With a mean-field microkinetic model on optB88-vdW//rev-vdW-DF2 (worse than guessing on published processes), we obtain for thermal ALD of Ni2Si on Ni-terminated δ-Ni2Si(100) (axes b < a < c) from Ni(CH2CHCH2)Cp, then SiH3Cl (doses: 10 Pa for 2 s then 100 Pa for 10 s, with 5 s purges) (remark: this model missed its lab check; growth from the precursor alone may be false; the precursor already loosens a ligand as it lands; the model has no sink for the precursor's carbon, so any that stays limits growth; saturation is unsure, as dense layers rebuild the surface; no growth of Ni2Si, with solid C favoured; that may be false, as this functional puts deposition too far uphill) a net growth per cycle of nickel at a deposition temperature of 100 °C of 0.00 atoms/nm², a net growth per cycle of silicon at a deposition temperature of 100 °C of 0.00 atoms/nm², a net growth per cycle of nickel at a deposition temperature of 300 °C of 0.00 atoms/nm² and a net growth per cycle of silicon at a deposition temperature of 300 °C of 0.00 atoms/nm².